At the r²SCAN+rVV10 on rescaled PBEsol geometries level, the solute Mn on the (0001) surface of Ru (P63/mmc) (unreconstructed, with the B step (close-packed, with a triangular microfacet), on the vicinal (01-19) surface with terraces 10.5 Å wide on average, between A and B steps in turn, one Mn per 8.1 Å of step) (remark: this method missed its lab check; a single point with large forces left, so relaxing it would change the energy; relaxed with another moment than this method's; this functional magnetizes the slab) shows an energetic preference for the best step site over the best terrace site (positive for accumulation at steps) of 0.19 eV, a ΔE$_{step}$ per unit step length (Mn, terrace → step) of -24 meV/Å, a log10 of the step-to-terrace site occupancy ratio (most stable site of each, dilute Boltzmann estimate at 25 °C) of 3.2, a log10 of the step-to-terrace site occupancy ratio (most stable site of each, dilute Boltzmann estimate at 200 °C) of 2.0 and a log10 of the step-to-terrace site occupancy ratio (most stable site of each, dilute Boltzmann estimate at 400 °C) of 1.4.

At the r²SCAN+rVV10 on rescaled PBEsol geometries level, the germanium impurity atom on the (111) facet of Cu (No. 225) (unreconstructed, with the B step (close-packed, with a triangular microfacet), on the vicinal (332) surface with terraces 11.7 Å wide, one Ge per 7.6 Å of step) (remark: this method missed its lab check; sensitive to the k-mesh) shows an energetic preference for the best step site over the best terrace site (positive for accumulation at steps) of 0.19 eV, a ΔE$_{step}$ per unit step length (Ge, terrace → step) of -25 meV/Å, a log10 of the step-to-terrace site occupancy ratio (most stable site of each, dilute Boltzmann estimate at 25 °C) of 3.2, a log10 of the step-to-terrace site occupancy ratio (most stable site of each, dilute Boltzmann estimate at 200 °C) of 2.0 and a log10 of the step-to-terrace site occupancy ratio (most stable site of each, dilute Boltzmann estimate at 400 °C) of 1.4.

According to DFT (PBEsol), the iron impurity atom on the (111) facet of Pt (No. 225) (unreconstructed, with the B step (close-packed, with a triangular microfacet), on the vicinal (332) surface with terraces 12.8 Å wide, one Fe per 8.3 Å of step) (remark: the same calculation in r2SCAN+rVV10 missed its lab check) has an energetic preference for the best step site over the best terrace site (positive for accumulation at steps) of 0.06 eV, a ΔE$_{step}$ per unit step length (Fe, terrace → step) of -7 meV/Å, a log10 of the step-to-terrace site occupancy ratio (most stable site of each, dilute Boltzmann estimate at 25 °C) of 1.0, a log10 of the step-to-terrace site occupancy ratio (most stable site of each, dilute Boltzmann estimate at 200 °C) of 0.6 and a log10 of the step-to-terrace site occupancy ratio (most stable site of each, dilute Boltzmann estimate at 400 °C) of 0.4.

According to DFT (PBEsol), atomic S_ads on the (110) face of Mo (No. 229) (unreconstructed, with the step along [1-11], on the vicinal (5 4 -1) surface with terraces 11.5 Å wide, one S per 8.1 Å of step) (remark: the same calculation in r2SCAN+rVV10 missed its lab check) has an energetic preference for the best step site over the best terrace site (positive for accumulation at steps) of -0.09 eV, a ΔE$_{step}$ per unit step length (S, terrace → step) of 12 meV/Å, a log10 of the step-to-terrace site occupancy ratio (most stable site of each, dilute Boltzmann estimate at 25 °C) of -1.6, a log10 of the step-to-terrace site occupancy ratio (most stable site of each, dilute Boltzmann estimate at 200 °C) of -1.0 and a log10 of the step-to-terrace site occupancy ratio (most stable site of each, dilute Boltzmann estimate at 400 °C) of -0.7.